First-principles data

With DFT (r2SCAN), we obtain for orthorhombic Ca$_3$Ag$_2$Ge$_3$ (Cmcm) an energy of formation of -0.55 eV per atom. With DFT (r2SCAN), we obtain for tetragonal Sc$_8$Sn (I4/mmm) a mean Bader charge (Sn) of -2.47 e. Calculations on monoclinic ScInS$_3$ (P2$_1$/m) with r²SCAN+rVV10 shifted to the HSE06 gap yield a refractive index at 589 nm (along c) of 2.53, a refractive index at 589 nm (along b) of 2.57 and a refractive index at 589 nm (perpendicular to the bc plane) of 2.66. With r²SCAN+rVV10, we obtain for orthorhombic Na$_2$GeAs$_2$ (Ibam) an energy of formation of -0.39 eV per atom. With DFT (r2SCAN), we obtain for orthorhombic Ge$_2$ON$_2$ (Imm2) an electrons per atom (filled shells, N 2p) of 4.4 and a band centre from the valence band top (filled shells, N 2p) of -2.89 eV. With r²SCAN+U+rVV10, we obtain for V3O7 (P1) an electrons per atom (filled shells, V 3d) of 2.9, a band centre from the valence band top (filled shells, V 3d) of -4.54 eV, an electrons per atom (filled shells, O 2p) of 4.7 and a band centre from the valence band top (filled shells, O 2p) of -4.04 eV. Calculations on orthorhombic HfZr$_3$Co$_2$ (Fmm2) with DFT (r2SCAN) yield an elastic constant (C11) of 179 GPa, an elastic constant (C12) of 60.0 GPa, an elastic constant (C13) of 63.5 GPa, an elastic constant (C22) of 192 GPa, an elastic constant (C23) of 113 GPa and an elastic constant (C33) of 195 GPa. With DFT (r2SCAN), we obtain for orthorhombic Hf$_2$Zr$_6$Co$_3$Au (C222) a mean Bader charge (Hf) of 0.77 e, a mean Bader charge (Zr) of 0.91 e, a mean Bader charge (Co) of -1.64 e and a mean Bader charge (Au) of -2.06 e. Calculations on monoclinic C$_{20}$H$_{10}$Br$_2$O$_5$ (Cc) with r²SCAN+rVV10 yield a calculated band gap of 3.77 eV. Calculations on monoclinic Ba$_2$Mg$_3$Zn$_2$ (C2/m) with DFT (r2SCAN) yield a field gradient Vzz (Ba) of -11.2 ×10²¹ V/m², a field gradient's asymmetry (Ba) of 0.91, a quadrupole coupling size (Ba) of 63.7 MHz, a highest NQR line (Ba) of 36.0 MHz, a field gradient Vzz (Zn) of 2.24 ×10²¹ V/m² and a field gradient's asymmetry (Zn) of 0.32. With DFT (r2SCAN), we obtain for cubic SrCu$_3$O$_4$ (Pm$\bar{3}$n) an elastic constant (C11) of 287 GPa, an elastic constant (C12) of 89.5 GPa and an elastic constant (C44) of 66.4 GPa. Calculations on triclinic Cs$_6$U$_5$O$_{12}$(AsO$_4$)$_4$ (P$\bar{1}$) with DFT (r2SCAN) yield an electron density of states mass of 24 m_e, an effective density of conduction states at 300 K of 3e+21 per cm³, a distance to the next conduction band of 0.00 eV, a hole mass of 49 m_e, a hole density of states mass of 11 m_e and an effective density of valence states at 300 K of 8.8e+20 per cm³. With DFT (r2SCAN), we obtain for cubic Cs$_2$LiY(BH$_4$)$_6$ (Fm$\bar{3}$) a mean electron mass of 1.40 electron masses. With DFT (r2SCAN), we obtain for orthorhombic YSc$_2$Cu$_4$Ge$_2$Si$_2$ (Immm) a volume of 15.8 Å³ per atom. With r²SCAN+rVV10, we obtain for rhombohedral Y$_8$Sn$_3$SbTe$_4$ (R$\bar{3}$m) a states at Fermi level with spin-orbit coupling of 0.20 per eV per atom. Calculations on tetragonal Nb$_5$Mo$_4$Ir (P4/mmm) with DFT (r2SCAN) yield a mean Bader basin volume (Nb) of 14.5 Å³, a mean Bader basin volume (Mo) of 18.1 Å³ and a mean Bader basin volume (Ir) of 20.9 Å³.